DFT results

* Ruddlesden-Popper Sr2ZrO4 (I4/mmm), (001) surface: the study of adsorption in HSE06 (starting from r²SCAN's structures) adsorption energy of F by HSE06 0.69 eV